{"formula": "Tl3BiO3", "sg": "P21/m, no. 11", "xc": "r2SCAN+SOC", "spin-orbit-induced spin splitting in the valence band [meV]": 0.00, "valence-band linear Rashba/Dresselhaus spin-splitting coefficient [eV Å]": 0.00, "magnitude of the conduction-band spin splitting [meV]": 0.00, "SOC-induced spin-splitting parameter α (conduction band) [eV Å]": 0.00}
{"formula": "RbNa2AsO4", "sg": "I-42m, no. 121", "xc": "r2SCAN+SOC", "spin-orbit-induced spin splitting in the valence band [meV]": 0.00, "magnitude of the conduction-band spin splitting [meV]": 0.00}
{"formula": "Rb2SnTe2Se", "sg": "P-1, no. 2", "xc": "r2SCAN+SOC", "spin-orbit-induced spin splitting in the valence band [meV]": 0.00, "valence-band linear Rashba/Dresselhaus spin-splitting coefficient [eV Å]": 0.00, "magnitude of the conduction-band spin splitting [meV]": 0.00, "SOC-induced spin-splitting parameter α (conduction band) [eV Å]": 0.00}
{"formula": "columbite-type magnesium metavanadate", "xc": "r2SCAN+SOC", "spin-orbit-induced spin splitting in the valence band [meV]": 0.00, "valence-band linear Rashba/Dresselhaus spin-splitting coefficient [eV Å]": 0.00, "magnitude of the conduction-band spin splitting [meV]": 0.00, "SOC-induced spin-splitting parameter α (conduction band) [eV Å]": 0.00}
{"formula": "NaPaF6", "sg": "Fm-3m", "xc": "r2SCAN+SOC", "spin-orbit-induced spin splitting in the valence band [meV]": 0.00, "valence-band linear Rashba/Dresselhaus spin-splitting coefficient [eV Å]": 0.00, "magnitude of the conduction-band spin splitting [meV]": 0.00, "SOC-induced spin-splitting parameter α (conduction band) [eV Å]": 0.00}
{"formula": "ordered Rb0.25K0.75NO3", "sg": "R32, no. 155", "xc": "r2SCAN+SOC", "spin-orbit-induced spin splitting in the valence band [meV]": 0.00, "magnitude of the conduction-band spin splitting [meV]": 0.00}
{"formula": "GaSiSe", "sg": "R-3m", "xc": "r2SCAN+SOC", "spin-orbit-induced spin splitting in the valence band [meV]": 0.00, "valence-band linear Rashba/Dresselhaus spin-splitting coefficient [eV Å]": 0.00, "magnitude of the conduction-band spin splitting [meV]": 0.00, "SOC-induced spin-splitting parameter α (conduction band) [eV Å]": 0.00}
{"formula": "Rb3P (rubidium phosphide)", "sg": "P63/mmc, no. 194", "xc": "r2SCAN+SOC", "spin-orbit-induced spin splitting in the valence band [meV]": 0.00, "valence-band linear Rashba/Dresselhaus spin-splitting coefficient [eV Å]": 0.00, "magnitude of the conduction-band spin splitting [meV]": 0.00, "SOC-induced spin-splitting parameter α (conduction band) [eV Å]": 0.00}
{"formula": "BaGa4Se7 (BGSe)", "sg": "Pmn21, no. 31", "xc": "r2SCAN+SOC", "spin-orbit-induced spin splitting in the valence band [meV]": 0.00, "valence-band linear Rashba/Dresselhaus spin-splitting coefficient [eV Å]": 0.05, "magnitude of the conduction-band spin splitting [meV]": 6, "SOC-induced spin-splitting parameter α (conduction band) [eV Å]": 0.09}
{"formula": "PbZrF6 (lead hexafluorozirconate)", "sg": "Cmme, no. 67", "xc": "r2SCAN+SOC", "spin-orbit-induced spin splitting in the valence band [meV]": 0.00, "valence-band linear Rashba/Dresselhaus spin-splitting coefficient [eV Å]": 0.00, "magnitude of the conduction-band spin splitting [meV]": 0.00, "SOC-induced spin-splitting parameter α (conduction band) [eV Å]": 0.00}
{"formula": "AgNbS4", "sg": "P1", "xc": "r2SCAN+SOC", "spin-orbit-induced spin splitting in the valence band [meV]": 10, "magnitude of the conduction-band spin splitting [meV]": 23}
{"formula": "Ba3In2Se6", "sg": "C2/c, no. 15", "xc": "r2SCAN+SOC", "spin-orbit-induced spin splitting in the valence band [meV]": 0.00, "valence-band linear Rashba/Dresselhaus spin-splitting coefficient [eV Å]": 0.00, "magnitude of the conduction-band spin splitting [meV]": 0.00, "SOC-induced spin-splitting parameter α (conduction band) [eV Å]": 0.00}
{"formula": "CsGaI4 (cesium tetraiodogallate)", "sg": "I-4, no. 82", "xc": "r2SCAN+SOC", "spin-orbit-induced spin splitting in the valence band [meV]": 0.00, "valence-band linear Rashba/Dresselhaus spin-splitting coefficient [eV Å]": 0.06, "magnitude of the conduction-band spin splitting [meV]": 0.00}
{"formula": "InSe3", "sg": "P1", "xc": "r2SCAN+SOC", "spin-orbit-induced spin splitting in the valence band [meV]": 71, "magnitude of the conduction-band spin splitting [meV]": 30}
{"formula": "C15H13AgN8O3", "sg": "P-1", "xc": "r2SCAN+SOC", "spin-orbit-induced spin splitting in the valence band [meV]": 0.00, "valence-band linear Rashba/Dresselhaus spin-splitting coefficient [eV Å]": 0.00, "magnitude of the conduction-band spin splitting [meV]": 0.00, "SOC-induced spin-splitting parameter α (conduction band) [eV Å]": 0.00}
{"formula": "Na3Sc2InS6", "sg": "C2/m, no. 12", "xc": "r2SCAN+SOC", "spin-orbit-induced spin splitting in the valence band [meV]": 0.00, "valence-band linear Rashba/Dresselhaus spin-splitting coefficient [eV Å]": 0.00, "magnitude of the conduction-band spin splitting [meV]": 0.00, "SOC-induced spin-splitting parameter α (conduction band) [eV Å]": 0.00}